Relaxed structures from a DFT study of interstitial H near the interface of SiO2 on Si(111)

They can include metastable forms and reference structures, such as a clean host or a free molecule. Learned potentials proposed many of the starting structures, and made any amorphous part.

A periodic cell (H7O85Si182, charge +1), relaxed in r2SCAN:
274
Lattice="11.5491 0 0 0 13.3358 0 -0.2515 0.7446 30.4363" pbc="T T T"
Si 7.591 0.191 0.648
Si 9.533 3.624 0.601
Si 11.429 0.279 0.692
Si 1.942 3.449 0.738
Si 0.024 6.899 0.719
Si 3.751 6.929 0.723
Si 1.844 10.273 0.704
Si 5.596 10.338 0.686
Si 9.578 10.26 0.656
Si 3.768 0.386 0.772
Si 5.664 3.594 0.808
Si 7.606 6.85 0.83
Si 7.581 9.166 1.33
Si 7.631 2.453 1.395
Si 11.451 2.501 1.449
Si 1.84 12.515 1.427
Si 1.889 5.717 1.471
Si 9.601 5.814 1.483
Si 3.743 9.149 1.505
Si 11.482 9.136 1.472
Si 5.656 12.521 1.511
Si 9.529 12.469 1.466
Si 5.652 5.812 1.569
Si 3.809 2.497 1.742
Si 7.609 9.155 3.738
Si 7.634 2.465 3.785
Si 11.465 2.487 3.823
Si 1.866 5.771 3.837
Si 9.578 5.805 3.837
Si 11.47 9.138 3.825
Si 1.84 12.493 3.803
Si 9.538 12.476 3.822
Si 5.678 5.817 3.901
Si 3.766 9.147 3.852
Si 5.68 12.495 3.862
Si 3.784 2.483 4.033
Si 9.545 1.363 4.607
Si 7.633 4.693 4.591
Si 11.482 4.693 4.64
Si 1.841 8.012 4.601
Si 9.526 8.042 4.586
Si 5.704 8.055 4.618
Si 3.75 11.376 4.628
Si 7.611 11.358 4.595
Si 11.468 11.368 4.597
Si 1.819 1.357 4.655
Si 5.732 1.362 4.673
Si 3.77 4.716 4.716
Si 1.83 1.353 7.012
Si 5.722 1.357 7.016
Si 9.547 1.363 6.97
Si 3.776 4.709 7.043
Si 7.635 4.701 6.953
Si 11.481 4.698 6.989
Si 1.849 8.023 6.957
Si 5.707 8.049 6.977
Si 9.54 8.037 6.959
Si 3.763 11.371 6.989
Si 7.624 11.356 6.96
Si 11.467 11.367 6.957
Si 9.548 3.588 7.748
Si 1.83 10.244 7.745
Si 7.636 0.233 7.77
Si 11.452 0.239 7.782
Si 3.773 0.256 7.785
Si 1.844 3.583 7.783
Si 5.719 3.591 7.76
Si 3.777 6.939 7.77
Si 7.62 6.922 7.761
Si 11.471 6.928 7.751
Si 5.696 10.265 7.768
Si 9.548 10.255 7.758
Si 1.853 3.587 10.13
Si 5.729 3.588 10.103
Si 9.552 3.593 10.099
Si -0.062 6.929 10.113
Si 3.781 6.928 10.118
Si 7.623 6.926 10.129
Si 1.827 10.238 10.1
Si 5.702 10.262 10.128
Si 9.556 10.257 10.126
Si 7.631 13.568 10.123
Si 11.452 13.573 10.141
Si 3.777 0.255 10.151
Si -0.087 2.474 10.882
Si 3.799 2.505 10.889
Si 7.644 2.458 10.881
Si 1.861 5.811 10.908
Si 5.693 5.799 10.905
Si 9.562 5.821 10.878
Si -0.089 9.135 10.944
Si 3.76 9.152 10.877
Si 7.633 9.156 10.914
Si 1.837 12.452 10.887
Si 5.705 12.475 10.936
Si 9.528 12.465 10.957
Si -0.074 2.475 13.224
Si 3.817 2.53 13.238
Si 7.659 2.453 13.229
Si 9.582 5.826 13.226
Si 3.754 9.15 13.217
Si 1.834 12.435 13.236
Si 1.878 5.811 13.271
Si 5.69 5.788 13.266
Si -0.097 9.127 13.325
Si 7.642 9.161 13.278
Si 5.706 12.475 13.304
Si 9.509 12.469 13.331
Si 1.888 1.36 13.856
Si 7.667 4.686 13.931
Si 5.689 8.041 13.927
Si 5.716 1.392 14.026
Si -0.057 4.694 14.011
Si 3.767 11.349 14.039
Si 9.573 1.374 14.087
Si 1.862 8.025 14.063
Si 9.515 8.004 14.131
Si -0.114 11.364 14.08
Si 3.769 4.719 14.174
Si 7.592 11.347 14.19
Si 1.935 1.337 16.145
Si 5.676 8.049 16.237
Si 7.697 4.655 16.25
Si 5.718 1.399 16.372
Si -0.017 4.699 16.36
Si 1.875 8.025 16.425
Si 3.741 11.332 16.391
Si 11.387 11.356 16.444
Si 9.606 1.378 16.47
Si 9.476 7.949 16.532
Si 3.775 4.73 16.618
Si 7.555 11.323 16.615
Si 1.818 3.454 17.149
Si 5.798 3.633 17.144
Si 7.436 6.808 17.117
Si 1.771 10.263 17.129
Si 0.065 13.62 17.073
Si 3.802 13.573 17.055
Si 9.623 3.634 17.194
Si -0.052 6.904 17.187
Si 7.618 13.635 17.168
Si 3.855 7.043 17.306
Si 5.568 10.148 17.281
Si 9.499 10.165 17.319
H 3.76 13.61 18.535
O 0.479 0.498 18.673
O 1.5 3.037 18.741
O 6.866 6.526 18.677
O 7.488 0.556 18.798
O 6.137 3.898 18.761
O 1.658 10.295 18.769
O 9.757 3.813 18.885
O 4.152 7.42 18.916
O 5.283 9.825 18.901
O 9.564 9.948 18.971
Si 1.162 1.676 19.548
Si 0.308 6.76 19.497
Si 6.519 5.23 19.596
H 1.423 5.835 19.797
Si 4.579 8.698 19.858
Si 9.519 4.805 20.11
O 0.659 8.229 20.127
O 7.983 11.684 20.101
O 10.489 6.071 20.2
Si 1.659 9.522 20.177
Si 8.043 13.29 20.169
O 2.491 1.109 20.269
O 7.947 5.008 20.369
Si 8.922 10.398 20.381
O 9.548 13.8 20.43
O 3.189 9.166 20.543
O 0.091 1.984 20.736
O 5.32 5.4 20.672
O 5.583 8.446 21.133
O 8.023 9.254 21.077
O 1.151 10.561 21.294
O 10.078 10.773 21.425
O 7.192 13.834 21.392
Si 10.708 0.866 21.454
O 4.749 1.403 21.515
Si 3.154 1.484 21.682
O 9.649 4.033 21.702
O -0.017 12.894 21.875
H 8.713 4.136 21.968
Si -0.076 11.281 22.028
O 2.723 2.997 22.097
Si 6.739 9.143 22.058
Si 5.215 5.526 22.284
Si 6.005 0.878 22.371
O 1.44 6.889 22.573
O 6.292 10.59 22.63
O 6.706 6.03 22.667
O 10.153 1.691 22.767
O 3.999 6.49 22.772
H 0.722 7.42 22.925
O 2.632 13.823 22.851
Si 10.46 3.244 23.036
O 0.421 3.671 23.03
O 5.11 4.112 23.064
O 5.553 12.969 23.255
O 6.577 2.011 23.361
O 7.153 8.361 23.439
Si 1.978 3.468 23.454
Si 2.595 6.407 23.607
O -0.021 10.889 23.578
Si 6.023 11.571 23.884
O 2.467 4.86 24.034
Si 7.069 6.853 24.003
Si 5.959 3.266 24.146
O 9.725 3.889 24.282
Si 2.209 0.749 24.402
O 2.182 2.358 24.604
O 8.469 6.261 24.613
O 0.698 13.606 24.656
O 7.227 4.021 24.784
O 4.795 11.102 24.811
O 7.322 11.774 24.841
H 9.822 13.063 24.886
O 5.829 6.581 25.027
O 2.405 7.192 25.012
Si 0.71 10.614 24.984
O 2.284 10.939 24.951
Si 8.627 4.721 25.142
O 0.592 9.043 25.28
O 4.978 2.855 25.353
O 3.265 13.32 25.358
Si 3.526 11.729 25.594
Si 11.07 13.064 25.642
Si 1.477 7.964 26.095
O 0.002 11.568 26.08
Si 7.536 11.995 26.439
Si 5.733 6.275 26.626
O 9.031 4.654 26.687
O 7.53 13.565 26.82
O 10.912 0.672 26.929
Si 5.066 3.255 26.928
O 0.348 7.142 26.939
O 8.934 11.304 26.878
O 5.783 4.709 27.011
O 7.049 7.031 27.134
O 4.365 6.835 27.233
O 2.466 8.624 27.193
O 3.752 11.504 27.181
O 6.355 11.287 27.251
O 3.611 3.321 27.588
O 5.909 2.128 27.7
O 10.92 3.171 27.816
O 10.629 9.379 27.773
O 1.549 1.77 27.897
O 8.476 2.407 27.876
Si 7.288 1.343 27.969
Si -0.05 1.67 28.043
Si 9.404 3.708 27.957
Si 3.765 8.108 28.014
O 4.886 9.262 28.011
Si 5.007 10.87 27.999
O 9.472 7.054 28.072
Si 10.91 7.792 28.062
Si 9.308 10.279 28.075
O 8.066 9.242 28.233
Si 7.974 7.63 28.283
Si 2.668 2.624 28.693
O 9.218 4.456 29.374
O 9.468 11.115 29.443
O 7.265 14.033 29.444
O 11.075 1.079 29.48
O 0.016 7.614 29.519
O 3.394 7.681 29.512
O 5.063 11.381 29.517
O 3.501 1.564 29.602
O 1.959 3.797 29.576
H 1.609 10.975 29.647
O 7.273 7.215 29.66
H 5.253 4.353 29.761

A periodic cell (H7O85Si182, charge -1), relaxed in r2SCAN:
274
Lattice="11.5491 0 0 0 13.3358 0 -0.2515 0.7446 30.4363" pbc="T T T"
Si 7.581 0.202 0.645
Si 9.524 3.631 0.571
Si 11.419 0.288 0.684
Si 1.935 3.456 0.741
Si 0.014 6.904 0.721
Si 3.738 6.936 0.72
Si 1.837 10.279 0.712
Si 5.588 10.344 0.685
Si 9.57 10.27 0.661
Si 3.759 0.393 0.776
Si 5.656 3.602 0.811
Si 7.599 6.857 0.841
Si 7.574 9.173 1.338
Si 7.627 2.464 1.392
Si 11.44 2.51 1.443
Si 1.829 12.524 1.43
Si 1.88 5.724 1.479
Si 9.594 5.814 1.485
Si 11.474 9.141 1.477
Si 3.737 9.155 1.511
Si 5.649 12.527 1.514
Si 9.52 12.479 1.469
Si 5.641 5.82 1.573
Si 3.802 2.504 1.748
Si 7.605 9.16 3.745
Si 7.632 2.471 3.784
Si 11.459 2.494 3.82
Si 1.862 5.776 3.845
Si 9.575 5.806 3.84
Si 11.465 9.143 3.831
Si 1.835 12.498 3.808
Si 9.534 12.483 3.826
Si 5.672 5.821 3.906
Si 3.763 9.152 3.859
Si 5.676 12.499 3.866
Si 3.78 2.488 4.039
Si 9.542 1.37 4.613
Si 7.629 4.698 4.599
Si 11.478 4.697 4.649
Si 1.838 8.017 4.611
Si 9.523 8.045 4.595
Si 5.701 8.059 4.628
Si 3.745 11.381 4.638
Si 7.608 11.363 4.603
Si 11.463 11.373 4.607
Si 1.813 1.363 4.66
Si 5.731 1.368 4.679
Si 3.766 4.72 4.727
Si 1.828 1.358 7.019
Si 5.722 1.361 7.023
Si 9.547 1.368 6.977
Si 7.634 4.704 6.962
Si 11.481 4.702 6.999
Si 1.849 8.025 6.968
Si 9.539 8.039 6.969
Si 5.708 8.05 6.987
Si 3.761 11.373 7
Si 7.624 11.359 6.968
Si 11.466 11.369 6.968
Si 3.775 4.712 7.054
Si 7.638 0.237 7.779
Si 11.451 0.243 7.793
Si 3.773 0.26 7.794
Si 1.843 3.586 7.797
Si 5.72 3.594 7.774
Si 9.548 3.593 7.762
Si 3.778 6.94 7.784
Si 7.62 6.925 7.777
Si 11.471 6.931 7.766
Si 1.828 10.246 7.762
Si 5.697 10.267 7.779
Si 9.547 10.258 7.774
Si 1.854 3.589 10.144
Si 5.733 3.591 10.119
Si 9.555 3.598 10.113
Si -0.059 6.93 10.128
Si 3.787 6.926 10.133
Si 7.627 6.926 10.146
Si 1.825 10.235 10.12
Si 5.708 10.261 10.138
Si 9.555 10.259 10.143
Si 7.637 13.572 10.13
Si 3.78 0.259 10.162
Si 11.454 13.576 10.153
Si -0.086 2.477 10.9
Si 3.801 2.509 10.905
Si 7.65 2.459 10.898
Si 1.866 5.812 10.927
Si 5.698 5.799 10.932
Si 9.567 5.825 10.903
Si 3.766 9.151 10.889
Si 7.636 9.154 10.938
Si 1.84 12.452 10.899
Si 5.711 12.475 10.94
Si 11.454 9.132 10.971
Si 9.532 12.47 10.976
Si -0.073 2.48 13.244
Si 7.669 2.457 13.245
Si 3.765 9.146 13.228
Si 1.839 12.434 13.245
Si 3.824 2.537 13.253
Si 1.89 5.81 13.291
Si 5.702 5.784 13.295
Si 9.588 5.829 13.252
Si 7.649 9.15 13.305
Si 5.719 12.477 13.303
Si 11.437 9.115 13.356
Si 9.516 12.479 13.351
Si 1.894 1.362 13.86
Si 5.724 1.389 14.026
Si -0.046 4.699 14.036
Si 7.682 4.684 13.966
Si 5.694 8.036 13.964
Si 3.781 11.35 14.033
Si 9.578 1.382 14.128
Si 1.866 8.033 14.068
Si -0.11 11.359 14.092
Si 3.779 4.722 14.214
Si 9.502 7.991 14.205
Si 7.601 11.345 14.199
Si 1.939 1.34 16.145
Si 7.726 4.632 16.279
Si 5.694 8.031 16.275
Si 5.721 1.41 16.363
Si -0.001 4.714 16.382
Si 1.878 8.029 16.418
Si 3.765 11.334 16.379
Si 9.616 1.408 16.519
Si 11.39 11.347 16.452
Si 9.417 7.891 16.626
Si 7.574 11.33 16.619
Si 3.806 4.735 16.665
Si 3.813 13.573 17.036
Si 1.796 10.272 17.108
Si 0.069 13.615 17.074
Si 1.839 3.461 17.155
Si 5.832 3.626 17.188
Si -0.042 6.926 17.196
Si 7.617 13.646 17.174
Si 9.655 3.67 17.28
Si 7.33 6.697 17.267
Si 3.85 7.059 17.333
Si 5.593 10.145 17.277
Si 9.503 10.138 17.326
H 3.764 13.609 18.517
O 6.532 6.286 18.626
O 0.519 0.475 18.66
O 1.527 3.013 18.732
O 1.74 10.365 18.743
O 7.441 0.536 18.797
O 6.203 3.742 18.766
O 9.843 3.87 18.914
O 4.033 7.542 18.916
O 5.335 9.849 18.899
O 9.575 9.977 18.98
Si 0.49 6.795 19.479
Si 1.176 1.66 19.551
H 1.725 5.989 19.623
Si 6.647 4.954 19.855
Si 4.588 8.751 19.869
O 8.231 5.572 20.059
O 0.777 8.294 20.084
O 7.976 11.694 20.107
Si 9.659 4.894 20.192
O 10.814 6.046 20.246
Si 1.72 9.613 20.168
Si 8.031 13.304 20.171
O 2.51 1.1 20.271
Si 8.919 10.414 20.39
O 9.544 13.804 20.381
O 5.224 5.473 20.636
O 3.251 9.324 20.585
O 0.107 1.963 20.721
H 6.937 3.901 20.913
O 5.586 8.473 21.135
O 8.028 9.268 21.087
O 1.148 10.663 21.244
O 10.074 10.781 21.437
O 7.191 13.825 21.412
Si 10.659 0.916 21.451
O 4.742 1.418 21.53
O 9.8 4.087 21.583
Si 3.148 1.494 21.692
O -0.082 12.935 21.914
Si -0.086 11.325 22.018
O 2.681 2.987 22.12
Si 6.741 9.151 22.059
Si 5.163 5.528 22.233
Si 6.006 0.906 22.378
O 1.425 6.844 22.528
O 6.297 10.607 22.626
O 10.077 1.748 22.718
O 6.636 6.062 22.66
O 3.956 6.496 22.789
H 0.52 6.968 22.817
Si 10.357 3.349 22.883
O 2.636 13.81 22.855
O 0.37 3.611 23.11
O 5.056 4.135 23.076
O 5.547 12.985 23.261
O 6.552 2.012 23.403
Si 1.917 3.452 23.476
O 7.134 8.384 23.452
Si 2.554 6.374 23.593
O 0.003 10.891 23.56
Si 6.016 11.586 23.872
Si 7.027 6.862 23.984
Si 5.935 3.3 24.127
O 2.421 4.842 24.068
O 9.685 3.929 24.226
Si 2.212 0.75 24.399
O 2.2 2.347 24.628
O 8.422 6.294 24.622
O 0.704 13.599 24.659
O 7.175 4.056 24.816
O 4.795 11.106 24.814
O 7.311 11.778 24.848
H 9.809 13.088 24.878
O 5.798 6.617 25.04
O 2.348 7.185 24.995
Si 0.697 10.617 24.977
O 2.277 10.917 24.977
Si 8.605 4.734 25.084
O 0.548 9.058 25.312
O 4.961 2.877 25.354
O 3.256 13.31 25.367
Si 3.52 11.725 25.59
Si 11.063 13.077 25.624
Si 1.447 7.963 26.08
O -0.024 11.574 26.067
Si 7.521 11.996 26.438
Si 5.716 6.283 26.621
O 9.017 4.659 26.651
O 7.512 13.562 26.834
O 10.907 0.669 26.929
Si 5.058 3.27 26.915
O 0.326 7.142 26.948
O 8.918 11.306 26.889
O 5.766 4.724 27.041
O 4.346 6.831 27.249
O 7.019 7.047 27.158
O 2.442 8.615 27.186
O 3.746 11.504 27.184
O 6.351 11.278 27.263
O 3.606 3.328 27.599
O 5.897 2.143 27.705
O 10.908 3.179 27.813
O 10.615 9.385 27.799
O 1.535 1.776 27.915
O 8.469 2.412 27.877
Si 9.388 3.725 27.916
Si 7.274 1.357 27.962
Si -0.066 1.679 28.033
Si 3.739 8.106 28.008
O 4.862 9.261 28.027
Si 4.996 10.867 27.997
O 9.454 7.061 28.088
Si 10.894 7.795 28.066
Si 9.293 10.286 28.084
Si 7.956 7.636 28.292
O 8.054 9.249 28.264
Si 2.662 2.633 28.692
O 9.206 4.465 29.351
O 7.252 14.049 29.445
O 11.059 1.087 29.478
O 0.004 7.613 29.525
O 3.364 7.691 29.515
O 9.457 11.129 29.452
O 5.054 11.383 29.52
O 3.49 1.572 29.611
O 1.957 3.807 29.584
O 7.266 7.218 29.677
H 1.603 10.98 29.655
H 5.242 4.362 29.766

A periodic cell (H7O85Si182, charge -1), relaxed in r2SCAN:
274
Lattice="11.5491 0 0 0 13.3358 0 -0.2515 0.7446 30.4363" pbc="T T T"
Si 7.598 0.211 0.636
Si 9.534 3.632 0.558
Si 9.578 10.275 0.639
Si 11.428 0.289 0.685
Si 1.943 3.456 0.736
Si 0.022 6.912 0.713
Si 3.743 6.937 0.715
Si 1.844 10.283 0.704
Si 5.602 10.347 0.66
Si 3.77 0.396 0.772
Si 5.663 3.604 0.809
Si 7.608 6.859 0.835
Si 7.583 9.176 1.326
Si 7.636 2.47 1.388
Si 11.447 2.512 1.44
Si 1.839 12.526 1.426
Si 1.885 5.725 1.472
Si 9.603 5.815 1.475
Si 11.479 9.148 1.468
Si 3.749 9.16 1.494
Si 5.663 12.529 1.497
Si 9.529 12.479 1.465
Si 5.648 5.823 1.568
Si 3.809 2.506 1.746
Si 7.61 9.16 3.734
Si 7.636 2.472 3.78
Si 11.463 2.492 3.816
Si 1.863 5.774 3.839
Si 9.579 5.804 3.831
Si 11.468 9.144 3.823
Si 3.768 9.152 3.844
Si 1.839 12.498 3.803
Si 9.538 12.479 3.82
Si 5.675 5.821 3.901
Si 5.682 12.498 3.851
Si 3.784 2.487 4.036
Si 9.545 1.366 4.607
Si 7.632 4.697 4.595
Si 11.48 4.694 4.645
Si 1.842 8.017 4.599
Si 9.526 8.043 4.586
Si 5.704 8.059 4.62
Si 3.752 11.381 4.626
Si 7.611 11.361 4.597
Si 11.467 11.372 4.602
Si 1.816 1.361 4.658
Si 5.734 1.365 4.673
Si 3.768 4.719 4.723
Si 1.827 1.352 7.018
Si 5.722 1.355 7.018
Si 9.546 1.36 6.971
Si 7.633 4.7 6.958
Si 11.479 4.696 6.995
Si 1.849 8.023 6.957
Si 5.707 8.048 6.98
Si 9.539 8.036 6.962
Si 3.763 11.371 6.989
Si 7.624 11.355 6.962
Si 11.466 11.366 6.964
Si 3.773 4.707 7.052
Si 7.636 0.232 7.778
Si 11.449 0.238 7.793
Si 3.773 0.255 7.793
Si 1.841 3.58 7.798
Si 5.718 3.588 7.771
Si 9.545 3.583 7.755
Si 3.776 6.937 7.777
Si 7.619 6.921 7.771
Si 11.471 6.927 7.757
Si 1.831 10.243 7.75
Si 5.695 10.265 7.773
Si 9.546 10.254 7.769
Si 1.846 3.578 10.147
Si 5.727 3.581 10.118
Si 9.548 3.582 10.105
Si -0.063 6.923 10.119
Si 3.779 6.922 10.126
Si 7.622 6.921 10.14
Si 1.828 10.232 10.107
Si 5.702 10.259 10.133
Si 9.552 10.255 10.139
Si 7.63 13.563 10.132
Si 3.776 0.25 10.163
Si 11.447 13.567 10.154
Si 7.642 2.448 10.902
Si 3.796 2.498 10.908
Si 11.453 2.466 10.908
Si 1.86 5.803 10.921
Si 5.689 5.793 10.921
Si 9.562 5.808 10.883
Si 3.762 9.145 10.888
Si 7.629 9.152 10.927
Si 1.834 12.445 10.899
Si -0.089 9.129 10.952
Si 5.706 12.469 10.952
Si 9.524 12.463 10.982
Si 9.584 5.803 13.228
Si 3.76 9.14 13.229
Si 1.827 12.424 13.247
Si 7.659 2.439 13.254
Si -0.091 2.462 13.256
Si 3.813 2.519 13.258
Si 1.876 5.798 13.285
Si 5.686 5.778 13.282
Si -0.099 9.116 13.331
Si 7.637 9.154 13.29
Si 5.712 12.464 13.322
Si 9.499 12.467 13.361
Si 1.879 1.349 13.87
Si 7.664 4.676 13.945
Si -0.055 4.682 14.041
Si 5.691 8.028 13.957
Si 3.766 11.342 14.045
Si 5.713 1.38 14.05
Si 1.865 8.017 14.068
Si 9.51 7.982 14.116
Si 11.426 11.352 14.095
Si 9.56 1.365 14.16
Si 3.766 4.709 14.202
Si 7.591 11.332 14.233
Si 1.913 1.318 16.156
Si 7.694 4.634 16.258
Si 5.686 8.029 16.272
Si 5.706 1.387 16.396
Si -0.016 4.693 16.392
Si 1.88 8.019 16.423
Si 3.747 11.329 16.392
Si 9.476 7.899 16.498
Si 11.372 11.339 16.457
Si 9.579 1.384 16.564
Si 3.768 4.713 16.651
Si 7.572 11.307 16.671
Si 1.773 10.26 17.113
Si 0.048 13.604 17.108
Si 3.785 13.566 17.065
Si 1.811 3.425 17.181
Si 5.799 3.621 17.169
Si 7.438 6.769 17.155
Si -0.043 6.91 17.184
Si 9.617 3.665 17.265
Si 3.852 7.035 17.329
Si 5.566 10.139 17.296
Si 9.511 10.084 17.324
Si 7.578 13.623 17.259
H 3.73 13.603 18.544
O 6.89 6.468 18.701
O 1.662 10.304 18.744
O 0.514 13.782 18.684
O 1.522 2.972 18.753
O 6.155 3.873 18.762
O 7.338 0.516 18.87
O 9.749 3.923 18.894
O 4.135 7.43 18.927
O 9.621 9.697 18.941
O 5.246 9.832 18.902
Si 0.179 6.833 19.521
Si 1.182 1.619 19.597
Si 6.562 5.169 19.658
O 8.294 11.663 19.747
H 1.235 5.855 19.87
Si 4.547 8.711 19.881
O 10.278 6.279 20.073
O 0.615 8.293 20.134
Si 9.528 4.831 20.234
Si 1.629 9.57 20.177
Si 8.035 13.206 20.183
O 2.501 1.053 20.31
Si 8.981 10.321 20.304
O 9.452 0.615 20.391
O 7.941 4.951 20.457
O 3.15 9.18 20.543
O 0.102 1.939 20.745
O 5.316 5.372 20.675
O 7.938 9.336 21.029
O 5.54 8.483 21.151
O 1.154 10.674 21.244
H 6.922 2.057 21.258
O 10.108 10.639 21.395
Si 10.599 0.94 21.466
O 4.763 1.34 21.494
O 7.194 13.14 21.522
O 10.113 4.165 21.557
Si 3.207 1.421 21.724
O 11.332 12.902 21.897
Si -0.115 11.299 22.011
Si 6.688 9.229 22.061
Si 6.25 1.035 22.182
O 2.736 2.931 22.157
Si 5.228 5.47 22.292
O 1.436 6.796 22.575
O 6.224 10.662 22.61
O 10.066 1.802 22.735
O 6.666 6.09 22.677
O 3.984 6.419 22.768
Si 10.447 3.377 22.914
H 0.626 7.156 22.942
O 2.613 13.765 22.88
O 5.186 4.052 23.055
O 0.445 3.538 23.239
O 5.566 13.165 23.255
O 7.124 8.43 23.428
O 6.701 1.929 23.536
Si 2.007 3.399 23.526
Si 2.595 6.33 23.615
O -0.001 10.876 23.552
Si 6.004 11.757 23.799
Si 7.034 6.921 23.995
O 2.508 4.803 24.099
Si 6.041 3.217 24.158
O 9.704 4.046 24.168
Si 2.223 0.725 24.423
O 8.426 6.362 24.645
O 2.29 2.313 24.687
O 0.688 13.626 24.655
O 4.82 11.194 24.773
O 7.32 11.815 24.801
O 7.206 4.1 24.854
O 2.301 10.896 24.944
H 9.808 13.073 24.89
O 5.798 6.652 25.041
O 2.384 7.164 25.005
Si 0.721 10.609 24.96
Si 8.63 4.793 25.082
O 0.579 9.042 25.285
O 5.003 2.89 25.367
O 3.214 13.292 25.437
Si 3.538 11.715 25.575
Si 11.07 13.068 25.623
Si 1.475 7.959 26.076
O 0.006 11.566 26.052
Si 7.519 12.002 26.386
O 9.083 4.693 26.639
Si 5.728 6.287 26.62
O 7.51 13.559 26.836
Si 5.077 3.278 26.921
O 0.346 7.152 26.948
O 8.919 11.309 26.859
O 10.917 13.98 26.945
O 5.782 4.736 27.058
O 7.033 7.052 27.154
O 2.466 8.619 27.181
O 6.366 11.261 27.227
O 3.753 11.442 27.167
O 4.356 6.827 27.253
O 3.619 3.337 27.6
O 5.904 2.155 27.735
O 8.474 2.432 27.825
O 10.925 3.169 27.809
O 10.619 9.396 27.779
Si 7.288 1.366 27.946
O 1.548 1.77 27.92
Si 9.41 3.731 27.893
Si -0.053 1.667 28.031
Si 3.756 8.104 28.01
Si 5.022 10.851 27.975
O 9.468 7.072 28.091
Si 10.906 7.811 28.056
O 4.894 9.242 28.055
Si 9.294 10.3 28.058
Si 7.967 7.645 28.287
O 8.063 9.258 28.263
Si 2.674 2.635 28.685
O 9.221 4.455 29.34
O 7.3 0.738 29.44
O 9.465 11.138 29.433
O 11.068 1.089 29.482
O 0.015 7.636 29.52
O 3.361 7.683 29.513
O 5.087 11.389 29.496
O 3.502 1.578 29.612
O 1.965 3.806 29.582
H 1.606 10.989 29.648
O 7.277 7.221 29.672
H 5.246 4.364 29.765
